First-principles data

According to DFT-r2SCAN, Bi₃Ca₄SbO₁₄ in C2/m has an enthalpy of mixing ΔH_mix from the Imma end members Ca₂Bi₂O₇ and Ca₂Sb₂O₇ of 9.877 meV atom⁻¹.